First-principles data

Task: estimate the r2SCAN meta-GGA result for C on O's site next to interstitial H in monoclinic HfO2 (P21/c) (on the O site with 3 Hf neighbours at a mean 2.08 Å, net spin 0 μB at charge +1 and 1 μB at charge 0) (remark: it has rearranged away from the named sites; a lower electronic state was found; one charge is never the lowest (negative U); such values missed their lab check).
Answer: Franck–Condon shift dFC in charge state +1, from the geometry of charge state 0 1.96 eV

Task: estimate the r2SCAN meta-GGA result for a C vacancy defect next to a Si vacancy defect (Vac_{C}–Vac_{Si}) in 4H-silicon carbide (hk pair with h on the C sublattice and k on the Si sublattice, net magnetic moment 0 μB when the charge is -2 and 1 μB when it is -3) (remark: one charge would lose its carrier to a band; such values missed their lab check).
Answer: Franck–Condon shift dFC in charge state -2, from the geometry of charge state -3 0.42 eV, Huang–Rhys factor in charge state -2, starting from the geometry of charge state -3 10, effective vibrational energy ħΩ of the charge -2 state along the -2/-3 configuration coordinate 36 meV, Franck–Condon shift dFC in charge state -3, from the geometry of charge state -2 0.43 eV, Huang–Rhys factor in charge state -3, starting from the geometry of charge state -2 10 and effective vibrational energy ħΩ of the charge -3 state along the -2/-3 configuration coordinate 37 meV

Q: What does DD-r2SCAN give for vanadium (V, which isn't a vacancy) on Si's site in β-Si3N4 (P63/m) (net spin 0 μB at charge +1 and 1 μB at charge 0) (remark: such values missed their lab check)?
A: The Franck–Condon shift dFC in charge state +1, from the geometry of charge state 0 is 0.74 eV, the Huang–Rhys factor in charge state +1, starting from the geometry of charge state 0 is 7.7, the effective vibrational energy ħΩ of the charge +1 state along the +1/0 configuration coordinate is 87 meV, the Franck–Condon shift dFC in charge state 0, from the geometry of charge state +1 is 0.77 eV, the Huang–Rhys factor in charge state 0, starting from the geometry of charge state +1 is 8.0 and the effective vibrational energy ħΩ of the charge 0 state along the +1/0 configuration coordinate is 87 meV.

Q: What does DD-r2SCAN give for a substitutional B atom next to a lattice vacancy (B_{Si}–Vac_{Si}) in diamond cubic silicon (net magnetization 1 μB (q = 0), 2 μB (q = -1)) (remark: the spin is unsure; such values missed their lab check)?
A: The Franck–Condon shift dFC in charge state 0, from the geometry of charge state -1 is 0.17 eV, the Huang–Rhys factor in charge state 0, starting from the geometry of charge state -1 is 13, the effective vibrational energy ħΩ of the charge 0 state along the 0/-1 configuration coordinate is 13 meV, the Franck–Condon shift dFC in charge state -1, from the geometry of charge state 0 is 0.22 eV, the Huang–Rhys factor in charge state -1, starting from the geometry of charge state 0 is 15 and the effective vibrational energy ħΩ of the charge -1 state along the 0/-1 configuration coordinate is 15 meV.

Task: estimate the DD-r2SCAN result for an O vacancy defect next to a Si vacancy defect (Vac_{O}–Vac_{Si}) in quartz (silica) (P3_221) (M_tot = 0 μ_B at q = 0, M_tot = 1 μ_B at q = -1, metastable state at q = -1) (remark: a lower electronic state was found; such values missed their lab check).
Answer: Franck–Condon shift dFC in charge state 0, from the geometry of charge state -1 4.53 eV and Franck–Condon shift dFC in charge state -1, from the geometry of charge state 0 5.00 eV

Task: estimate the HSE06 hybrid DFT result for Cd incorporated on the Ga sublattice next to Si incorporated on the Ga sublattice (Cd_{Ga}–Si_{Ga}) in wurtzite gallium nitride (net magnetization 1 μB (q = +1), 0 μB (q = 0)) (remark: from an extrapolated curve; such values missed their lab check).
Answer: Franck–Condon shift dFC in charge state +1, from the geometry of charge state 0 0.34 eV and Huang–Rhys factor in charge state +1, starting from the geometry of charge state 0 8.2